Simulation summary

[PET-OMat-S+D3(BJ) (machine-learned potential)] Zn3HgS3Se (Pm): formation energy = -0.63 eV/atom